Simulation summary

Calculations on strontium-site iridium in scheelite-type SrMoO4 (space group I41/a) (site fraction 1/4) with r2SCAN yield a theoretical E_gap (HOMO-LUMO) of 0.879 eV.
Calculations on D03 Fe3Ga (space group Fm-3m) with PBEsol yield a DOS near E_F (about ±0.4 eV) of 0.992 states/eV per atom, a spin polarization ratio near the Fermi energy of -24.35 % and a max. atomic spin moment m_s of 2.409 μB. When Fe3Ga (Fm-3m) is measured, the ordered moment is 2.18 μB (for Fe, 298 K, site D).
Calculations on HgCd3S4 (space group Amm2) with PBEsol yield a mass per unit volume of 5.534 g/cc, a ⟨d_NN⟩ of 2.529 Å, a lattice parameter a of 4.138 Å, a unit cell dimension b of 8.268 Å, a cell parameter along the c axis of 11.69 Å and an average nearest-neighbor distance around Cd (CN = 4) of 2.527 Å.
Calculations on neutral lithium in an interstitial position in Hf4S3Se4Te (space group Pm) (24-atom supercell, elemental reference states) with PET-OMat-S (machine-learned potential) (remark: doubtful: it includes the strain energy of another functional's geometry) yield a ΔE_f of -1.43 eV.